First-principles data

According to HSE06 hybrid DFT, manganese replacing zinc (Mn$_\text{Zn}$) in Zn$_{7}$MgSe$_{8}$ (F-43m) (ordered alloy, Wyckoff position 4b coordinated by 4 Se atoms at 2.47 Å on average, using elemental reservoirs) (remark: a hybrid suits this metal reservoir poorly; not checked against measurements) has a formation energy (E$_{F}$ = E$_{g}$/2) of -0.81 eV, a lowest-formation-energy charge state at midgap of 0.00 e and an E$_{f}$(q = 0, E$_{F}$ = E$_{VBM}$) of -0.81 eV. At the rev-vdW-DF2 with HSE06 band edges level, gold replacing aluminum (Au$_\text{Al}$) in luzonite-type AlGa$_{3}$As$_{4}$ (ordered alloy, chemical potentials referenced to the elemental phases) (remark: not checked against measurements) shows a formation energy (E$_{F}$ = E$_{g}$/2) of 2.40 eV and a lowest-formation-energy charge state at midgap of -1 e.